* MgO in Fm-3m, Na on Mg's site, net spin 1 μB at charge 0 and 0 μB at charge -1: DD-r2SCAN (0/-1) level relative to the valence band maximum 1.33 eV, (0/-1) level's depth below the conduction band minimum 7.29 eV
* hydroxylated monoclinic HfO2(-111) with terminal and bridging OH densities of 2.3 and 2.3 nm⁻² respectively, band of the Ta-Cl stretch of Cl bonded to Hf and Ta (mixed with the Ta-Cl stretch of Cl bonded to Ta; one mode per cell) at the reacting site after the step O-H* + TaCl5 → O-TaCl4* + HCl, lateral cell size 1.3 nm²: rev-vdW-DF2 (remark: not checked against measurements; the product may have lower forms; less sure, as it couples to atoms that were held) IIR per cell (E ⊥ surface) 4.1 km/mol
* diamond(111), with one H on each top C atom, after replacing 9.1 H per nm² by F, lateral cell area of 0.88 nm²: HSE06//r2SCAN+rVV10 (remark: r2SCAN+rVV10 missed its lab check on level shifts) VBM of the upper half of the slab vs. vacuum -6.94 eV
* gaseous RhCp(vtms)⁺, doublet, cation of: (cyclopentadienyl)(vinyltrimethylsilane)rhodium: ωB97X-D3(BJ) ZPE 6.583 eV
* reaction CN* → C* + N* on Al/Co-terminated CoAl(110) precovered with 4.4 N per nm², simulation cell of 0.91 nm² in the surface plane: RPBE//rev-vdW-DF2 (remark: the program warned about an electronic state; the layer rearranges into a higher form than its reference, and a lower one may exist; the surface itself rearranges) ETS − E(separately adsorbed products) 0.95 eV
* a-InZnO (In:Zn = 1:3), O atom (bonded to 3 In and 1 Zn; 2.85 Å from the defect) at an O vacancy (charge +2; the missing O was bonded to 1 In and 3 Zn; nearest metals Zn at 2.3 Å, In at 2.3 Å, Zn at 2.6 Å, Zn at 2.7 Å and Zn at 2.7 Å): r2SCAN (remark: not checked against measurements; a learned potential made the glass; without the cell's charged background, about 0.2 eV higher per unit of positive charge; with the core hole its sign may differ) initial-state chemical shift of the O 1s binding energy from its mean in the defect-free film 0.48 eV, initial-state O 1s core-level binding energy shift relative to the same atom in the defect-free structure 0.18 eV
* bimolecular oxidative-addition reaction between MoBr4(g) and CH3OH(g) producing MoH(CH3O)Br4(g): PBE0-D3(BJ)//ωB97X-D3(BJ) (remark: the same calculation in ωB97M-V missed its lab check on activation energies; spin-contaminated) enthalpy of the singlet transition state relative to the separated reactants at 298 K 184.4 kJ mol⁻¹
* reaction Ir(EtCp)(cod)* + H* → Ir(cod)* + EtCpH* on Ir(211) precovered with 5.5 H per nm², 1.82 nm² cell, EtCpH: 1-ethylcyclopentadiene, cod: 1,5-cyclooctadiene: harmonic transition-state theory on rev-vdW-DF2 (remark: this method missed its lab check on clean surfaces' barriers; an adsorbate's ring lies on the surface, and has nearly left its metal; the barrier may be far too high, as the path may not begin at the reactant's lowest pose; the barrier may be too low, as DFT didn't follow the whole path; only an estimate, as no saddle converged; may be too fast, as any rise to the separated fragments isn't counted) lg(kf/s⁻¹) at 200 °C, site-normalised, unit coverages -12.5, lg(kf/s⁻¹) at 300 °C, site-normalised, unit coverages -7.5, lg(kf/s⁻¹) at 400 °C, site-normalised, unit coverages -4.0
* single Mo adatom at an A step (with a square microfacet) of Al(111): RPBE (remark: the adatom is metastable, as it's lower once it enters or rearranges the surface) adatom energy at the step bottom relative to the terrace -1.461 eV
* hydroxylated monoclinic ZrO2(001), with 7.5 bridging OH per nm², C atom (in C6H16HfN2; bonded to 3 H and C; C-C 1.53 Å) of the adsorbed product of the step O-H* + O-Hf(NEtMe)3* → (O)2Hf(NEtMe)2* + HNEtMe (earlier: Hf(NEtMe)4 binds at O-H and loses NEtMe as HNEtMe), coverage 0.93 per nm²: PBEsol ΔSCF on r2SCAN+rVV10 geometries (remark: its lab check passed, but had no case like this; the product may have lower forms) C 1s binding energy (referenced to the vacuum level of the adsorbate-free surface, calibrated to one measured line) 289.37 eV
* N,N'-dimethylacetamidinate complex Al(Me-amd)(CH3)2 adsorbed on the Al-terminated (100) surface of RuAl, Me-amd: N,N'-dimethylacetamidinate: detailed balance with unit sticking on r2SCAN+rVV10//rev-vdW-DF2 (remark: the same calculation in rev-vdW-DF2 missed its lab check on binding energies) log10 of the rate constant for desorption in s⁻¹ at 200 °C 2.5
* MgZnO2 in Pmc21, F on O's site, an ordered alloy, on the 2a site with 2 Mg + 2 Zn neighbours at a mean 1.98 Å: r2SCAN Bader charge on F for defect charge state q = +1 -0.90 e
* C on Si's site with added F near the interface of nitrided SiO2 on the polar faces of 4H-SiC, 4H-SiC (0001) Si-face/SiO2 after nitridation, interface 1, 3.2 Å into the 4H-SiC: HSE06 (remark: one site in one model; this method missed its lab check) C-13 isotropic hyperfine constant (A_iso) on the maximum-spin atom, charge state 0 132.8 MHz
* an extra Sn atom in amorphous SiBCN with 8% H, charge 0, mean over cells: r2SCAN (remark: not checked against measurements; the glass is a bond-switching model; the guest binds to a flaw of the glass in some cells; the glass settles at the lowest site, which raises the barrier; a lower path may be missing) effective migration barrier over 10 Å, measured from the lowest site 1.86 eV
* hydroxylated bixbyite Y2O3(111), with 3.1 bridging OH per nm², reaction O-H* + Ti(NMe2)4 → O-Ti(NMe2)3* + HNMe2 (first ligand exchange), 1.94 nm² cell: RPBE//r2SCAN+rVV10 (remark: not checked against measurements) net reaction energy including product desorption, from separated reactants to separated products -0.14 eV, reaction energy from separated reactants to adsorbed products, before desorption 0.05 eV, ΔE_des of the gaseous product -0.19 eV
* magnesium aluminate spinel in Fd-3m, cubic, Si_Mg defect: DD-RSH-CAM Si–O nearest-neighbour bond length for charge +2 1.65 Å, silicon displacement from the lattice site in the +2 charge state 0.01 Å, Si–O nearest-neighbour bond length for charge 0 1.75 Å, silicon displacement from the lattice site in the 0 charge state 0.93 Å